formula	symmetry	system	theory	remark	result
CH2OH on (211)-oriented iridium with a preadsorbed MeCp density of 1.6 × 10¹⁴ cm⁻²	-	A = 1.82 nm²	optB88-vdW//rev-vdW-DF2	the same calculation in rev-vdW-DF2 missed its lab check on clean surfaces	ΔE_form with CH4, H2O and H2 gases as the energy reference 0.47 eV
luzonite Ga3AlAs4	P-43m	Au on Al's site, an ordered alloy	HSE06 hybrid DFT	spin-orbit coupling matters here, and is left out; less sure for a partly filled d or f shell	double acceptor level (-2/-1) above Ev 0.82 eV; double acceptor level (-2/-1) below Ec 0.85 eV
a single Ru adatom on hydroxylated monoclinic HfO2(-111), with 2.3 terminal OH and 2.3 bridging OH per nm²	-	unreacted with the surface	HSE06+D3(BJ)//r2SCAN+rVV10	the same calculation in r2SCAN+rVV10 missed its lab check; the intact adatom is only metastable	adsorption energy relative to the isolated gas-phase atom (positive = exothermic) 2.47 eV
interstitial Mo in amorphous Al3O3N	-	charge state +3, EF at midgap, averaged over the lowest-energy site of each cell	r2SCAN meta-GGA	not checked against measurements; a learned potential made the glass; the glass settled further in some cells	insertion energy relative to bulk Mo 4.35 eV; solution energy relative to an isolated Mo atom -1.27 eV
Si2Cl6* splitting into 2 SiCl3* on Si-terminated CoSi2(111) precovered with 16.1 Si per nm²	-	A = 1.12 nm²	harmonic transition-state theory on RPBE//rev-vdW-DF2	a lower path, on which other bonds change too, may exist; only an estimate, as no saddle converged; may be too fast, as any rise to the separated fragments isn't counted; the reactant is unbound in this method, so this means little	base-10 logarithm of the forward reaction rate constant in s⁻¹ at 200 °C -6.3; base-10 logarithm of the forward reaction rate constant in s⁻¹ at 300 °C -2.9; base-10 logarithm of the forward reaction rate constant in s⁻¹ at 400 °C -0.5
GaMe3 adsorbed on β-Si3N4(10-10) with 4.5 NH2 and 4.5 NH per nm²	-	undissociated, 0.76 molecules/nm²	RPBE-D3//r2SCAN+rVV10	not checked against measurements	electronic adsorption energy ΔE_ads, exothermic negative -1.08 eV
low-cristobalite SiO2(101) (single-silanol coverage: 4.9 nm⁻²)	-	band of the rock of CH3 bonded to N (the highest in wavenumber of 3 such; 3 modes per cell) at the reacting site after the step O-H* + Mo(NMe2)4 → O-Mo(NMe2)3* + HNMe2, simulation cell of 1.6 nm²	rev-vdW-DF2	not checked against measurements; the product may have lower forms	infrared intensity I⊥ (per cell, field perpendicular to the surface plane) 2.6 km/mol
a-In–Ga–Zn–O with cation ratio In:Ga:Zn = 10:1:1	-	O atom (bonded to 2 In and 1 Ga; 2.87 Å from the defect) at interstitial H (charge -1; as H on metal; nearest metals In at 1.8 Å, In at 2.8 Å, Zn at 2.9 Å, Ga at 3.2 Å and In at 3.2 Å)	LAK on r2SCAN geometries	such values missed their lab check; a learned potential made the glass; usually not the lowest form at this charge; includes a lasting rearrangement of the glass	C_Q(¹⁷O) 5.32 MHz
bare amorphous InGaZnO4	-	band of the rock of CH3 bonded to Al (the 2nd highest in wavenumber of 4 such; one mode per cell) at the reacting site before the step AlMe2* → AlMe* + Me* (earlier: AlMe3 monomer dissociates at its bond to Me), 1.2 nm² cell	DFT (PBEsol)	not checked against measurements; one small patch, and a learned potential made the glass; rough, from few k-points	IR intensity per cell summed over both in-plane directions 510 km/mol
adsorbate-free Al(111)	-	band of the Al-N stretch of N bonded to Al, two C and Hf (mixed with the motion of the slab's own bonds; one mode per cell) at the reacting site after the step Hf(NMe2)4 → Hf(NMe2)3* + NMe2*, simulation cell of 1.1 nm²	rev-vdW-DF2	the product may have lower forms	mean bond length ⟨r⟩ of the stretching bonds 2.032 Å
fluorinated monoclinic ZrO2(-111), with 18.0 F per nm²	-	reaction Zr(SCH3)* + F* + CH3SH(g) → Zr(SCH3)2* + HF(g) at a top Zr atom (originally bonded to 6 F; already out on the surface, 6.4 Å from its lattice site), in a rebuilt form of the surface, 1.33 nm² cell	r2SCAN+rVV10	not checked against measurements; a state may be metastable; includes a rearrangement of the surface; the surface has many rebuilt forms, and lower ones may exist; the surface is metastable, as it has a lower form	energy of reaction for ligand uptake 0.10 eV
amorphous Ga-Zn oxide (Ga:Zn = 5:1)	-	O atom (bonded to 3 Ga; 3.01 Å from the defect) at an O vacancy (charge 0; the missing O was bonded to 2 Ga and 1 Zn; nearest metals Zn at 1.6 Å, Ga at 1.7 Å, Ga at 1.7 Å, Ga at 3.2 Å and Ga at 3.7 Å)	r2SCAN meta-GGA	not checked against measurements; a learned potential made the glass; with the core hole its sign may differ	O 1s binding energy shift without final-state effects, relative to the O average in the defect-free film 0.17 eV; O 1s binding energy shift in the initial-state approximation, relative to the same atom without the defect -0.03 eV
reaction Mo(N(CH3)2)4(g) + 4 N2H4(g) → Mo(s) + 8 HCN(g) + 16 H2(g) + 2 N2(g)	-	-	ωB97M-V with measured sublimation enthalpies	this method missed its lab check	reaction enthalpy at 298 K 7.09 eV
CHCHCHCHCCHCH(ads) → CHCHCCHCH(ads) + C2H2(ads) on Rh(100)	-	-	r2SCAN+rVV10//rev-vdW-DF2	not checked against measurements	reaction energy at infinite separation of the adsorbed species -0.49 eV
wurtzite GaN	-	Ca_Ga-Li_Ga complex, charge -2, spin 1/2, about Cs symmetry, nucleus: N with 3 Ga at 1.88 to 1.89 Å and 1 Li at 2.00 Å, 3.11 Å from the atom with the most spin, mean of 2 alike	r2SCAN on HSE06 geometries	in a test radical the isotropic part was over 25% off the all-electron value	¹⁴N isotropic hyperfine coupling constant 3.45 MHz; ¹⁴N anisotropic hyperfine constant b (A∥ = a + 2b) 1.65 MHz
ZrSiO4	I41/amd	interstitial Ti	DD-RSH-CAM	a lower state may be missing; a further charge may be stable; this method missed its lab check	most positive thermodynamically stable charge state 4 e